crystal & symmetry & system & theory & result \\
\hline
P & #64 & +1% biaxial strain parallel to (010), zero out-of-plane strain & DFT (LDA) & density of states within about 0.2 eV of the Fermi level 0.046 states/eV per atom; energy relative to the unstrained cell 1.537 meV/atom; mean in-plane stress, positive in tension 1.556 GPa \\
InGa$_{3}$N$_{2}$As$_{2}$ & #6 & pressure: 8 GPa & DFT-PBE & volume 17 Å³ per atom \\